α-cristobalite SiO$_{2}$(101) with single silanols (one OH per surface Si) at 4.9 per nm², reaction O-SiMe3* + H2O2 → O-SiMe2(OMe)* + H2O (oxidant's insertion; following O-H* + SiMe3(NMe2) → O-SiMe3* + HNMe2; the grafted Si is bonded to one O of the surface), in-plane supercell area 1.63 nm²; transition-state theory on RPBE//r2SCAN+rVV10 (remark: not checked against measurements); log k (base 10, s⁻¹) referenced to the adsorbed state, T = 300 °C: -1.2; log k (base 10, s⁻¹) referenced to the adsorbed state, T = 400 °C: 0.7
underdense amorphous InGaZnO$_{4}$ of density 5.53 g/cm³, Ga atom (bonded to 4 O at 1.84 to 1.87 Å), melt-quench model no. 8, without defects; DFT (r2SCAN) (remark: such values missed their lab check; a learned potential made the glass); nuclear quadrupole coupling constant C_Q of ⁷¹Ga: 11.5 MHz; quadrupolar asymmetry: 0.59